{"formula": "KMnSe2", "sg": "I-4m2", "case": "on the lattice of KMnTe2", "xc": "PBEsol+DMFT", "largest lasting moment of a d shell in the paramagnet [μB]": 3.840, "largest instantaneous moment of a d shell [μB]": 3.986}